Calculations on perovskite-type YRh3B [Pm-3m] with DFT-r2SCAN (remark: the magnetic order is undecided) yield a net magnetization of 0.11 μ_B/atom. Calculations on O24Pb8SiTi3Zr4 [I4mm] with r2SCANh yield a net magnetization of 0.00 μ_B/atom. Calculations on AsBe2P3Si2 [C2] with DFT-r2SCAN yield an enthalpy of formation of -0.41 eV atom⁻¹. With DFT-r2SCAN, we obtain for VAu4 [I4/m] a ρ_calc of 16.38 g/cm^3, an E_hull (compound itself excluded from the hull) of 17 meV/atom, a cohesive energy of 3.76 eV atom⁻¹ and a DOS at E_F of 0.37 per eV per atom.